crystal & case & method & remark & core-level C 1s binding energy (from the vacuum level of the adsorbate-free surface, calibrated to one measured line) [eV] \\
\hline
SiO$_2$ (amorphous, 4.1 surface OH per nm²) & C atom (in a molecule with no bond to the surface; bonded to 3 H and C; one of 2 alike) of intact adsorbed HNEt2, coverage = 0.69/nm2 & r2SCAN ΔSCF on r2SCAN+rVV10 geometries & its lab check passed, but had no case like this; one small patch, and a learned potential made the glass; the surface is metastable, as it has a lower form; at best metastable, as a reacted form is lower & 290.08 \\